Simulation summary

MgZnO$_{2}$ (P4/mmm), +2% strain applied along the [100] axis by LDA => mean atomic volume 9.3 Å3/atom
MoCoNiSi$_{6}$ (I4mm) by SevenNet-l3i5 (machine-learned potential) => mean atomic volume 14.0 Å3/atom
In4Al2P5Sb (Pm), -3% uniaxial strain along [001] by PBEsol => mean atomic volume 24.5 Å3/atom
wurtzite GaSb (P6$_{3}$mc), under 2 GPa pressure by PET-MAD-S 1.6 (machine-learned potential) => mean atomic volume 27.9 Å3/atom